{"compound": "cyclo[CH₂CH₂CH₂CH₂CH₂CH₂] surface species on molybdenum (110)", "method": "r2SCAN+rVV10//rev-vdW-DF2", "remark": "the same calculation in rev-vdW-DF2 missed its lab check on binding energies", "Gibbs adsorption energy within the harmonic approximation at 200 °C and 10 Pa [eV]": 0.31, "Gibbs adsorption energy within the harmonic approximation at 300 °C and 10 Pa [eV]": 0.54, "Gibbs adsorption energy within the harmonic approximation at 400 °C and 10 Pa [eV]": 0.76}
{"compound": "CH₃NH₂* on Ru(101̄5)", "method": "RPBE//rev-vdW-DF2", "remark": "the same calculation in rev-vdW-DF2 missed its lab check on binding energies", "Gibbs adsorption energy within the harmonic approximation at 200 °C and 10 Pa [eV]": 0.35, "Gibbs adsorption energy within the harmonic approximation at 300 °C and 10 Pa [eV]": 0.59, "Gibbs adsorption energy within the harmonic approximation at 400 °C and 10 Pa [eV]": 0.82}
{"compound": "adsorbed HN(CH₃)₂ on Si-terminated NbSi₂(101̄2)", "method": "r2SCAN+rVV10//rev-vdW-DF2", "remark": "the same calculation in rev-vdW-DF2 missed its lab check on binding energies", "Gibbs adsorption energy within the harmonic approximation at 200 °C and 10 Pa [eV]": 0.02, "Gibbs adsorption energy within the harmonic approximation at 300 °C and 10 Pa [eV]": 0.27, "Gibbs adsorption energy within the harmonic approximation at 400 °C and 10 Pa [eV]": 0.52}
{"compound": "adsorbed CH₃ on the Al-terminated γ-TiAl(110) surface", "method": "optB88-vdW//rev-vdW-DF2", "remark": "the same calculation in rev-vdW-DF2 missed its lab check on binding energies", "Gibbs adsorption energy within the harmonic approximation at 200 °C and 10 Pa [eV]": -0.75, "Gibbs adsorption energy within the harmonic approximation at 300 °C and 10 Pa [eV]": -0.54, "Gibbs adsorption energy within the harmonic approximation at 400 °C and 10 Pa [eV]": -0.32}
{"compound": "Al(Me-amd)I2 adsorbed on Al-terminated θ-CuAl2(001)", "system": "Me-amd: N,N'-dimethylacetamidinate", "method": "r2SCAN+rVV10//rev-vdW-DF2", "remark": "the same calculation in rev-vdW-DF2 missed its lab check on binding energies", "Gibbs adsorption energy within the harmonic approximation at 200 °C and 10 Pa [eV]": -0.56, "Gibbs adsorption energy within the harmonic approximation at 300 °C and 10 Pa [eV]": -0.19, "Gibbs adsorption energy within the harmonic approximation at 400 °C and 10 Pa [eV]": 0.17}
{"compound": "SiH3I adsorbed on Si/Ti-terminated C54-TiSi2(131) (axes a < b < c)", "method": "rev-vdW-DF2", "remark": "this method missed its lab check on binding energies; some starts fell apart, so it may be short-lived", "Gibbs adsorption energy within the harmonic approximation at 200 °C and 10 Pa [eV]": -0.52, "Gibbs adsorption energy within the harmonic approximation at 300 °C and 10 Pa [eV]": -0.26, "Gibbs adsorption energy within the harmonic approximation at 400 °C and 10 Pa [eV]": -0.01}
{"compound": "cyclo[CH(SiH3)CHCHCHCH] adsorbed on Si-terminated PtSi(011) (axes b < a < c)", "method": "r2SCAN+rVV10//rev-vdW-DF2", "remark": "the same calculation in rev-vdW-DF2 missed its lab check on binding energies", "Gibbs adsorption energy within the harmonic approximation at 200 °C and 10 Pa [eV]": -0.95, "Gibbs adsorption energy within the harmonic approximation at 300 °C and 10 Pa [eV]": -0.66, "Gibbs adsorption energy within the harmonic approximation at 400 °C and 10 Pa [eV]": -0.38}
{"compound": "MoF₄ on Si-terminated tetragonal MoSi₂(112)", "method": "optB88-vdW//rev-vdW-DF2", "remark": "the same calculation in rev-vdW-DF2 missed its lab check on binding energies; some starts fell apart, so it may be short-lived", "Gibbs adsorption energy within the harmonic approximation at 200 °C and 10 Pa [eV]": -1.55, "Gibbs adsorption energy within the harmonic approximation at 300 °C and 10 Pa [eV]": -1.26, "Gibbs adsorption energy within the harmonic approximation at 400 °C and 10 Pa [eV]": -0.97}
{"compound": "CH₃CH₂I* on W(110)", "method": "rev-vdW-DF2", "remark": "this method missed its lab check on binding energies", "Gibbs adsorption energy within the harmonic approximation at 200 °C and 10 Pa [eV]": -0.14, "Gibbs adsorption energy within the harmonic approximation at 300 °C and 10 Pa [eV]": 0.10, "Gibbs adsorption energy within the harmonic approximation at 400 °C and 10 Pa [eV]": 0.34}
{"compound": "PF₃* on Ir(111)", "method": "rev-vdW-DF2", "remark": "this method missed its lab check on binding energies", "Gibbs adsorption energy within the harmonic approximation at 200 °C and 10 Pa [eV]": -0.66, "Gibbs adsorption energy within the harmonic approximation at 300 °C and 10 Pa [eV]": -0.41, "Gibbs adsorption energy within the harmonic approximation at 400 °C and 10 Pa [eV]": -0.16}
{"compound": "ZrCl4 adsorbed on Si-terminated ZrSi2(021) (axes c < a < b)", "method": "rev-vdW-DF2", "remark": "this method missed its lab check on binding energies", "Gibbs adsorption energy within the harmonic approximation at 200 °C and 10 Pa [eV]": -0.26, "Gibbs adsorption energy within the harmonic approximation at 300 °C and 10 Pa [eV]": 0.01, "Gibbs adsorption energy within the harmonic approximation at 400 °C and 10 Pa [eV]": 0.28}
{"compound": "CH₃C(CH₃)C(CH₃)CH₃ adsorption on Ru/Si-terminated CsCl-type RuSi(110)", "method": "rev-vdW-DF2", "remark": "this method missed its lab check on binding energies", "Gibbs adsorption energy within the harmonic approximation at 200 °C and 10 Pa [eV]": 0.70, "Gibbs adsorption energy within the harmonic approximation at 300 °C and 10 Pa [eV]": 1.00, "Gibbs adsorption energy within the harmonic approximation at 400 °C and 10 Pa [eV]": 1.29}
{"compound": "RhCp(CO)2 adsorbed on Al/Rh-terminated RhAl(110)", "method": "optB88-vdW//rev-vdW-DF2", "remark": "the same calculation in rev-vdW-DF2 missed its lab check on binding energies", "Gibbs adsorption energy within the harmonic approximation at 200 °C and 10 Pa [eV]": -1.14, "Gibbs adsorption energy within the harmonic approximation at 300 °C and 10 Pa [eV]": -0.85, "Gibbs adsorption energy within the harmonic approximation at 400 °C and 10 Pa [eV]": -0.56}
{"compound": "SiHF3 adsorbed on Co/Si-terminated CoSi(100)", "method": "RPBE//rev-vdW-DF2", "remark": "the same calculation in rev-vdW-DF2 missed its lab check on binding energies", "Gibbs adsorption energy within the harmonic approximation at 200 °C and 10 Pa [eV]": 0.59, "Gibbs adsorption energy within the harmonic approximation at 300 °C and 10 Pa [eV]": 0.83, "Gibbs adsorption energy within the harmonic approximation at 400 °C and 10 Pa [eV]": 1.07}
{"compound": "CO* on Rh(111)", "method": "RPBE//rev-vdW-DF2", "remark": "the same calculation in rev-vdW-DF2 missed its lab check on binding energies", "Gibbs adsorption energy within the harmonic approximation at 200 °C and 10 Pa [eV]": -0.41, "Gibbs adsorption energy within the harmonic approximation at 300 °C and 10 Pa [eV]": -0.17, "Gibbs adsorption energy within the harmonic approximation at 400 °C and 10 Pa [eV]": 0.07}